First-principles data

- H2O impurity (one molecule, intact or as two OH) in amorphous InGaZnO₄ from a 270 K/ps quench, at a site beside a void where it rests at charge 0 as two hydroxyls, with O bonded to Ga at 2.04 Å, In at 2.15 Å, In at 2.27 Å, and O bonded to Zn at 2.00 Å, In at 2.22 Å, In at 2.35 Å: r²SCAN (remark: a learned potential made the glass; not checked against measurements, and a related check on crystals missed; one site in one model) energy as two hydroxyls less that as the whole molecule -0.34 eV